Computed values

compound, system, method, remark, ²⁵Mg NQCC [MHz], electric field gradient asymmetry parameter, integrated spin magnetization in the atom's Voronoi volume [electrons], l = 0 projected spin population in the atom's PAW sphere [electrons], PAW-sphere p spin population of the atom [electrons], d contribution to the site's PAW-sphere spin magnetisation [electrons]
B1 MgO, "aluminum dopant on a magnesium site next to the magnesium vacancy, charge 0, spin 1/2, about Cs symmetry, nucleus: Mg with 6 O at 2.03 to 2.15 Å, 2.15 Å from the atom with the most spin, mean of 2 alike", HSE, "HSE06, which gave the structure, may spread the hole too far; its structure isn't quite that of the measured centre", 3.89, 0.88, -0.005, -0.001, -0.001, -0.001